Computed values

Compound & Space group & Case & Theory & Result \\
\hline
intermetallic ZrRhPdAu & Pmmm & Au-197 Mossbauer data & r2SCAN & quadrupole splitting (QS) at the Au site 1.11 mm/s; V$_{zz}$(Au) 9.14 ×10²¹ V/m²; electric field gradient asymmetry η at the gold nucleus 0.98 \\
L12 UIr$_{3}$ & - & Ir-193 Mossbauer data & r2SCAN & quadrupole splitting (QS) at the Ir site -1.33 mm/s; V$_{zz}$(Ir) -8.61 ×10²¹ V/m²; electric field gradient asymmetry η at the iridium nucleus 0.00 \\
CaMg3Au & P21/m & 197Au Mössbauer spectrum & r2SCAN & quadrupole splitting (QS) at the Au site -2.08 mm/s; V$_{zz}$(Au) -18.9 ×10²¹ V/m²; electric field gradient asymmetry η at the gold nucleus 0.45 \\
cesium gold selenide (CsAu$_{3}$Se$_{2}$) & P$\bar{3}$m1 & Au-197 Mossbauer data & r2SCAN+rVV10 & quadrupole splitting (QS) at the Au site -4.39 mm/s; V$_{zz}$(Au) -41.3 ×10²¹ V/m²; electric field gradient asymmetry η at the gold nucleus 0.13 \\
Zr6NbAu & I4/mmm & 197Au Mössbauer spectrum & r2SCAN & quadrupole splitting (QS) at the Au site 0.20 mm/s; V$_{zz}$(Au) 1.86 ×10²¹ V/m²; electric field gradient asymmetry η at the gold nucleus 0.00 \\
intermetallic Mn$_{2}$RuIr & P4/mmm & Ir-193 Mossbauer data & r2SCAN & quadrupole splitting (QS) at the Ir site 1.29 mm/s; V$_{zz}$(Ir) 8.37 ×10²¹ V/m²; electric field gradient asymmetry η at the iridium nucleus 0.00 \\
intermetallic Hf$_{2}$Rh$_{5}$Ir & Pbam & Ir-193 Mossbauer data & r2SCAN & quadrupole splitting (QS) at the Ir site -1.12 mm/s; V$_{zz}$(Ir) -7.25 ×10²¹ V/m²; electric field gradient asymmetry η at the iridium nucleus 0.09 \\
intermetallic Zr$_{6}$IrZn & R$\bar{3}$ & Ir-193 Mossbauer data & r2SCAN & quadrupole splitting (QS) at the Ir site 0.78 mm/s; V$_{zz}$(Ir) 5.07 ×10²¹ V/m²; electric field gradient asymmetry η at the iridium nucleus 0.00 \\
KAu$_{2}$SbS$_{4}$ & I222 & Au-197 Mossbauer data & r2SCAN+rVV10 & quadrupole splitting (QS) at the Au site -5.04 mm/s; V$_{zz}$(Au) -47.4 ×10²¹ V/m²; electric field gradient asymmetry η at the gold nucleus 0.15 \\
Y2Pd5Au & Pbam & 197Au Mössbauer spectrum & r2SCAN & quadrupole splitting (QS) at the Au site -1.91 mm/s; V$_{zz}$(Au) -18.0 ×10²¹ V/m²; electric field gradient asymmetry η at the gold nucleus 0.12 \\
thallium gold tantalum sulfide (Tl$_{2}$AuTaS$_{4}$) & Fddd & Au-197 Mossbauer data & r2SCAN+rVV10 & quadrupole splitting (QS) at the Au site -1.51 mm/s; V$_{zz}$(Au) -14.1 ×10²¹ V/m²; electric field gradient asymmetry η at the gold nucleus 0.29 \\
intermetallic TiTaNiAu & P4mm & Au-197 Mossbauer data & r2SCAN & quadrupole splitting (QS) at the Au site -1.79 mm/s; V$_{zz}$(Au) -16.9 ×10²¹ V/m²; electric field gradient asymmetry η at the gold nucleus 0.00 \\
intermetallic Ba$_{6}$Sr$_{8}$Ir & R$\bar{3}$ & Ir-193 Mossbauer data & r2SCAN & quadrupole splitting (QS) at the Ir site 0.14 mm/s; V$_{zz}$(Ir) 0.93 ×10²¹ V/m²; electric field gradient asymmetry η at the iridium nucleus 0.00 \\
intermetallic YAgAu$_{2}$Al$_{2}$ & P$\bar{3}$m1 & Au-197 Mossbauer data & r2SCAN & quadrupole splitting (QS) at the Au site 1.15 mm/s; V$_{zz}$(Au) 10.8 ×10²¹ V/m²; electric field gradient asymmetry η at the gold nucleus 0.00 \\
potassium gold bismuth antimonide (K$_{4}$Au$_{2}$BiSb) & Amm2 & Au-197 Mossbauer data & r2SCAN+rVV10 & quadrupole splitting (QS) at the Au site -4.78 mm/s; V$_{zz}$(Au) -45.0 ×10²¹ V/m²; electric field gradient asymmetry η at the gold nucleus 0.06 \\
titanium iridium germanide (TiIrGe) & Pnma & Ir-193 Mossbauer data & r2SCAN & quadrupole splitting (QS) at the Ir site -0.99 mm/s; V$_{zz}$(Ir) -6.08 ×10²¹ V/m²; electric field gradient asymmetry η at the iridium nucleus 0.61 \\
intermetallic Mg$_{4}$IrZn$_{2}$ & R$\bar{3}$m & Ir-193 Mossbauer data & r2SCAN & quadrupole splitting (QS) at the Ir site 0.14 mm/s \\
intermetallic Pt$_{2}$AuZn$_{3}$ & P4/mmm & Au-197 Mossbauer data & r2SCAN & quadrupole splitting (QS) at the Au site 1.17 mm/s; V$_{zz}$(Au) 11.1 ×10²¹ V/m²; electric field gradient asymmetry η at the gold nucleus 0.00 \\
intermetallic GdAu$_{2}$Zn$_{3}$ & P6/mmm & Au-197 Mossbauer data & r2SCAN & quadrupole splitting (QS) at the Au site -1.29 mm/s; V$_{zz}$(Au) -12.2 ×10²¹ V/m²; electric field gradient asymmetry η at the gold nucleus 0.00 \\
Ba3Ag4Au2 & C2/m & 197Au Mössbauer spectrum & r2SCAN & quadrupole splitting (QS) at the Au site 2.49 mm/s; V$_{zz}$(Au) 23.5 ×10²¹ V/m²; electric field gradient asymmetry η at the gold nucleus 0.03 \\
intermetallic Nb$_{3}$Co$_{3}$Ir$_{2}$ & Pmmm & Ir-193 Mossbauer data & r2SCAN & quadrupole splitting (QS) at the Ir site 1.06 mm/s; V$_{zz}$(Ir) 6.25 ×10²¹ V/m²; electric field gradient asymmetry η at the iridium nucleus 0.80 \\
intermetallic AgAuZn$_{5}$ & Imma & Au-197 Mossbauer data & r2SCAN & quadrupole splitting (QS) at the Au site 0.67 mm/s; V$_{zz}$(Au) 5.96 ×10²¹ V/m²; electric field gradient asymmetry η at the gold nucleus 0.64 \\
intermetallic Mg$_{2}$AuBi & P4/mmm & Au-197 Mossbauer data & r2SCAN & quadrupole splitting (QS) at the Au site 1.20 mm/s; V$_{zz}$(Au) 11.3 ×10²¹ V/m²; electric field gradient asymmetry η at the gold nucleus 0.00 \\
gold gallium sulfide (AuGaS$_{2}$) & Pc & Au-197 Mossbauer data & r2SCAN & quadrupole splitting (QS) at the Au site -4.83 mm/s; V$_{zz}$(Au) -45.2 ×10²¹ V/m²; electric field gradient asymmetry η at the gold nucleus 0.20 \\
ZrTa2Ir2Ga2 & R-3m & 193Ir Mössbauer spectrum & r2SCAN & quadrupole splitting (QS) at the Ir site 1.42 mm/s; V$_{zz}$(Ir) 9.18 ×10²¹ V/m²; electric field gradient asymmetry η at the iridium nucleus 0.00 \\
titanium rhodium iridium germanide (TiRhIrGe) & I$\bar{4}$m2 & Ir-193 Mossbauer data & r2SCAN & quadrupole splitting (QS) at the Ir site -0.02 mm/s; V$_{zz}$(Ir) -0.116 ×10²¹ V/m²; electric field gradient asymmetry η at the iridium nucleus 0.00 \\
Sc3AuC & Imma & 197Au Mössbauer spectrum & r2SCAN & quadrupole splitting (QS) at the Au site -1.94 mm/s; V$_{zz}$(Au) -17.3 ×10²¹ V/m²; electric field gradient asymmetry η at the gold nucleus 0.58 \\
copper gold fluoride (CuAuF$_{4}$) & I4/mcm & Au-197 Mossbauer data & r2SCAN & quadrupole splitting (QS) at the Au site -1.82 mm/s; V$_{zz}$(Au) -16.6 ×10²¹ V/m²; electric field gradient asymmetry η at the gold nucleus 0.45 \\
CaY2AgAu2Al3 & Amm2 & 197Au Mössbauer spectrum & r2SCAN & quadrupole splitting (QS) at the Au site 2.06 mm/s; V$_{zz}$(Au) 19.0 ×10²¹ V/m²; electric field gradient asymmetry η at the gold nucleus 0.37 \\
K2Nd2IrO7 & R-3c & 193Ir Mössbauer spectrum & r2SCAN & quadrupole splitting (QS) at the Ir site 0.96 mm/s; V$_{zz}$(Ir) 6.21 ×10²¹ V/m²; electric field gradient asymmetry η at the iridium nucleus 0.03 \\
intermetallic Ni$_{2}$PtAu & P4/mmm & Au-197 Mossbauer data & r2SCAN & quadrupole splitting (QS) at the Au site 0.68 mm/s; V$_{zz}$(Au) 6.40 ×10²¹ V/m²; electric field gradient asymmetry η at the gold nucleus 0.00 \\
intermetallic CoIr & C2/m & Ir-193 Mossbauer data & r2SCAN & quadrupole splitting (QS) at the Ir site -0.18 mm/s; V$_{zz}$(Ir) -1.19 ×10²¹ V/m²; electric field gradient asymmetry η at the iridium nucleus 0.23 \\